compound	case	functional	remark	result
polar orthorhombic Hf0.5Zr0.5O2 (space group 29) with a cation-site Si fraction of 6.25%	coherent with the (001) plane of the polar phase at -1% biaxial strain, in its own most stable orientation, one SQS supercell (Hf15Zr15Si2O64)	r²SCAN+rVV10	-	mean Bader charge of Si 3.30 e; mean Bader charge of Hf 2.73 e; mean Bader charge of Zr 2.69 e; mean Bader charge of O -1.37 e
Si-substituted Pbca ZrO2 (antipolar orthorhombic), Si/(all cations) = 6.25%	coherent with the (111) plane of the polar phase at +3% biaxial strain, in its own most stable orientation, one SQS supercell (Zr30Si2O64)	r²SCAN+rVV10	-	mean Bader charge of Si 3.28 e; mean Bader charge of Zr 2.69 e; mean Bader charge of O -1.36 e
Si-doped t-HfO2 (P42/nmc, 6.25% Si on cation sites)	coherent with the (111) plane of the polar phase at +1% biaxial strain, in its own most stable orientation, one SQS supercell (Hf30Si2O64)	r²SCAN+rVV10	the tetragonal cell is distorted, and is tetragonal only on average	mean Bader charge of Si 3.31 e; mean Bader charge of Hf 2.73 e; mean Bader charge of O -1.39 e